Computed values

Within r²SCAN+rVV10, the reaction C4H7O* + H2 → butanal + H* at a full inhibitor layer of butanal (bound by butanal → C4H7O* + ½ H2; 5.6 per nm²) on TiN(100) (clean surface) (1.78 nm² cell) is found to have a zero-point energy correction to the transition-state energy relative to the separated reactants of 0.06 eV.
The reaction HfCl4 → HfCl3* + Cl* at a full inhibitor layer of phenylphosphonic acid (bound by PhPO3H2 → PC6H6O3* + ½ H2; 2.0 per nm²), less one molecule per cell, on clean W(110) (1.48 nm² cell, gas at 10 Pa) was studied in transition-state theory on rev-vdW-DF2//r²SCAN+rVV10 (remark: not checked against measurements; other bonds change too; with estimated vibrations), where its log10 of the net rate per site in s⁻¹ at 150 °C, for this reaction in the absence of competing ones equals 4.1, its log10 of the net rate per site in s⁻¹ at 250 °C, for this reaction in the absence of competing ones equals 3.9 and its log10 of the net rate per site in s⁻¹ at 350 °C, for this reaction in the absence of competing ones equals 3.6.
Within transition-state theory on r²SCAN+rVV10, MoCl5 adsorbed on a full inhibitor layer of aniline (bound by aniline → C6H6N* + ½ H2; 3.3 per nm²) on clean Ru(101̄0) (0.92 nm² cell) (remark: not checked against measurements; each molecule is taken to wait as the bound ion; r2SCAN+rVV10's magnetism here may be an artefact; the adsorbed precursor is ionized, so this holds only at about one per cell; with estimated vibrations) is found to have an Arrhenius desorption activation energy of the intact molecule at 400 °C of 1.95 eV, a log10 of the prefactor of molecular desorption in s⁻¹ at 400 °C of 16.8, a log10 of the molecular desorption rate constant in s⁻¹ at 250 °C of -2.0, a log10 of the molecular desorption rate constant in s⁻¹ at 400 °C of 2.2 and a log10 of the molecular desorption rate constant in s⁻¹ at 550 °C of 4.9.
Tetrakis(dimethylamido)hafnium adsorbed on a full inhibitor layer of (dimethylamino)trimethylsilane (bound by SiMe3(NMe2) + H* → SiC3H9* + C2H7N; 3.1 per nm²), less one molecule per cell, on hydroxylated (1̄11) surface of monoclinic HfO₂ with terminal and bridging OH coverages of 2.3 and 2.3 nm⁻², respectively (1.31 nm² cell) was studied in HSE06-D3(BJ)//r²SCAN+rVV10 (remark: not checked against measurements; the reference layer relaxed to a lower form), where its ΔE_ads for the molecularly adsorbed state (negative = stable) equals -0.84 eV.
Within transition-state theory on optB88-vdW//r²SCAN+rVV10, the reaction Ru(dmpd)2 → C14H21Ru* + H* (by C-H scission; Ru(dmpd)2 = bis(2,4-dimethylpentadienyl)ruthenium) at a full inhibitor layer of aniline (bound by aniline → C6H6N* + ½ H2; 5.4 per nm²), less one molecule per cell, on bare Cu(111) (1.48 nm² cell, gas at 10 Pa) (remark: not checked against measurements; a product has no bond to the surface, and might desorb; with estimated vibrations) is found to have a log10 of the net rate per site in s⁻¹ at 150 °C, for this reaction in the absence of competing ones of -30.0, a log10 of the net rate per site in s⁻¹ at 250 °C, for this reaction in the absence of competing ones of -24.4 and a log10 of the net rate per site in s⁻¹ at 350 °C, for this reaction in the absence of competing ones of -20.6.
The reaction Mo(CO)5* + H2 → Mo(CO)4(H2)* + CO on methylated amorphous SiO2 (a model of SiOCH), with 2.8 Si-CH3 and 1.4 OH per nm², carrying the product of Mo(CO)6 → Mo(CO)5* + CO (1.45 nm² cell) was studied in r²SCAN+rVV10 (remark: not checked against measurements; one patch of a glass that a learned potential made; the ligand could probably leave far faster unaided; the slab may have a lower form), where its Ea from the adsorbed state equals 1.43 eV and its ETS relative to the separated reactants equals 1.34 eV.